Calculated properties

HSE06 gives substitutional ruthenium on the zinc site in wurtzite zinc monoxide (charge +3, spin 1/2, about Cs symmetry, nucleus: Zn with 3 O at 1.89 to 1.96 Å, 3.12 Å from the atom with the most spin) (remark: the isotropic part lacks core polarization) an isotropic ⁶⁷Zn hyperfine coupling a of 6.19 MHz and an axial ⁶⁷Zn hyperfine coupling b (A∥ = a + 2b) of 0.63 MHz.
DD-PBE0 on HSE06 geometries predicts that a zinc-on-gallium antisite in InGaZnO4 (indium gallium zinc oxide) in No. 10 (Ga and Zn ordered in rows, charge +1, spin 1, about Cs symmetry, nucleus: Zn with 5 O at 1.93 to 2.18 Å, part of the defect, 2.07 Å from the atom with the most spin) (remark: the isotropic part lacks core polarization) has an isotropic ⁶⁷Zn hyperfine coupling a of -13.0 MHz and an axial ⁶⁷Zn hyperfine coupling b (A∥ = a + 2b) of 0.47 MHz.